| compound | symmetry | system | theory | remark | theoretical band gap Eg [eV] |
|---|---|---|---|---|---|
| SrGaSiH | P3m1, no. 156 | -1.2% isotropic strain within the (10-10) plane | PBEsol+D3 | doubtful: the gap is so narrow that the bands may be crossed or inverted | 0.1 |